{"compound": "In2O3: In2O3 with 2 Ga, 1 O and 1 Si added, and 3 In removed, in charge state −1, structure 9814b6", "method": "r²SCAN", "energy referenced to the starting point [eV]": -0.60}
{"compound": "Be-doped diamond (C) with a dopant concentration of 10^18.82 cm⁻³, annealed at 700 °C after growth at 1100 °C and a hydrogen pressure of 10^−1 bar", "method": "r²SCAN", "remark": "hydrogen from H2 or its compound with the anion, whichever gives it the lower chemical potential; an upper limit", "log10 of the number of compensating elementary charges per cm³": 12}
{"compound": "cubic Be3Co", "space_group": "No. 221", "system": "(221) slab, NSP calculation", "method": "PBE", "surface energy per unit area [J/m2]": 2.3}
{"compound": "Ni3Sn-type CdMg3", "method": "r²SCAN", "net spin moment [μB/atom]": 0.0}
{"compound": "Al2O3: α-Al2O3 with 1 C, 1 Mg and 2 H added, and 2 Al removed, in charge state +2, structure 19db26", "method": "PBEsol", "energy referenced to the starting point [eV]": -7.51}
{"compound": "RbNbO3", "space_group": "P4mm", "method": "r²SCAN+rVV10", "E_form [eV/atom]": -2.8}
{"compound": "hexagonal NaP3W2", "space_group": "No. 194", "system": "(0001) slab, alternative termination", "method": "PBE", "surface energy per unit area [J/m2]": 1.1}
{"compound": "tetragonal CsNa4O3Rb", "space_group": "No. 107", "method": "HSE06", "theoretical electronic band gap [eV]": 3.4}
{"compound": "tetragonal ClF5Pb2Sn", "space_group": "No. 99", "method": "HSE06+D3", "net spin moment [μB/atom]": 0.0}
{"compound": "orthorhombic AgCaSi", "space_group": "No. 62", "system": "(100) slab", "method": "r²SCAN", "surface energy per unit area [J/m2]": 1.0}
{"compound": "hexagonal Ag2In3PdY3", "space_group": "No. 187", "method": "r²SCAN", "cell volume per atom [A^3/atom]": 23}
{"compound": "tetragonal Ba2ClInO3", "space_group": "No. 129", "method": "r²SCAN+rVV10", "net spin moment [μB/atom]": 0.0}
{"compound": "tetragonal NSbThZn", "space_group": "No. 129", "method": "r²SCAN", "density [g/cm³]": 8.49, "energy above the convex hull of competing phases [meV per atom]": -69, "atomisation energy per atom [eV/atom]": 4.87}
{"compound": "BaIrGa", "space_group": "P4/nmm", "method": "r²SCAN", "E_form [eV/atom]": -0.6}
{"compound": "trigonal Cd2Cl2O", "space_group": "No. 164", "method": "r²SCAN+rVV10", "net spin moment [μB/atom]": 0.0}
{"compound": "tetragonal Ga3Re4Si5", "space_group": "No. 99", "method": "r²SCAN", "density [g/cm³]": 11.27, "energy above the convex hull of competing phases [meV per atom]": 55, "atomisation energy per atom [eV/atom]": 5.46, "density of states at the Fermi energy [per eV per atom]": 0.20}
{"compound": "monoclinic ClI3Pt2", "space_group": "No. 4", "method": "r²SCAN", "net spin moment [μB/atom]": 0.0}
{"compound": "Pt3Sn-covered Ir(111) subjected to +1.5% strain at T = 110 °C", "method": "PBE", "lowest ΔE for place exchange with the second layer [eV]": 0.73, "stretching frequency ν(M–CO) at the on-top site [1/cm]": 481, "C–O stretching mode of atop-bound CO [1/cm]": 2063}
{"compound": "monoclinic Cl4DyNa", "space_group": "No. 13", "method": "r²SCAN+rVV10", "cell volume per atom [A^3/atom]": 27}
{"compound": "MoTeO6", "space_group": "R-3", "system": "neutral O vacancy", "method": "r²SCAN+U", "vacancy-induced change in total magnetic moment [μB]": 0.00}
{"compound": "Pb4PtTi3O12", "space_group": "R3c", "method": "r²SCAN", "net spin moment [μB/atom]": 0.0}
{"compound": "tetragonal BaIn2Se6Si", "space_group": "No. 97", "system": "(100) slab", "method": "r²SCAN+rVV10", "surface energy per unit area [J/m2]": 0.3}
{"compound": "Cs2Ge2O3", "space_group": "I213", "method": "r²SCAN+rVV10", "net spin moment [μB/atom]": 0.0}
{"compound": "β-ZrSi", "space_group": "Cmcm", "system": "(001) surface", "method": "PBE", "surface energy per unit area [J/m2]": 1.8}
{"compound": "monoclinic B2S4Zn", "space_group": "No. 4", "method": "HSE06", "theoretical electronic band gap [eV]": 3.1}
{"compound": "OsAl12", "space_group": "Im-3", "system": "(211) surface", "method": "r²SCAN", "surface energy per unit area [J/m2]": 1.2}
{"compound": "rhombohedral AsNp2Sb", "space_group": "No. 166", "method": "r²SCAN", "largest local moment [μB]": 3.72, "magnetic polarization J [T]": 0.79, "magnitude of the spin polarisation P at the Fermi energy [%]": 28, "energy of the lowest non-ferromagnetic order relative to the ferromagnetic state [meV per magnetic atom]": 32}
{"compound": "Na2Be2O3", "space_group": "P21/c", "method": "r²SCAN", "cell volume per atom [A^3/atom]": 9}
{"compound": "hexagonal Ir3Si2Th", "space_group": "No. 191", "method": "r²SCAN+rVV10", "E_form [eV/atom]": -1.0}
{"compound": "tetragonal Cr2Ge2MnRu3", "space_group": "No. 115", "method": "PBEsol", "net spin moment [μB/atom]": 0.0}
{"compound": "hexagonal Hf4OS", "space_group": "No. 194", "method": "r²SCAN", "E_form [eV/atom]": -1.5}
{"compound": "triclinic Cs4H2Mo3O12", "space_group": "No. 1", "method": "r²SCAN", "density [g/cm³]": 3.98, "energy above the convex hull of competing phases [meV per atom]": 20, "atomisation energy per atom [eV/atom]": 4.85}